According to LDA, a neutral Al vacancy (9-fold site) in Ti6Rh7Al16 [Fm-3m] (29-atom cell) has a D(E) averaged from about 0.4 eV below to about 0.4 eV above EF of 0.666 states/eV per atom.